CuHgTeI (Pna21) by r2SCAN+rVV10 → heat of formation -0.18 eV per atom
Ba2CBi (Cc, #9) by r²SCAN → heat of formation -0.76 eV per atom
Ba4P2S (Pnma) by r2SCAN+rVV10 → heat of formation -1.55 eV per atom
Sr2Pb3O8 (C2/m, #12) by r²SCAN → heat of formation -1.72 eV per atom
Bi2Zr6O15 (P2_1, #4) by r²SCAN → heat of formation -3.17 eV per atom
CsPt8Si8 (P-1, #2) by r²SCAN → heat of formation -0.64 eV per atom
Li2Y3CoC3 (P4_2/mmc, #131) by r²SCAN → heat of formation -0.17 eV per atom
Ba2Ti3O8 (Pba2, #32), treated as non-magnetic by r2SCAN+U → heat of formation -3.30 eV per atom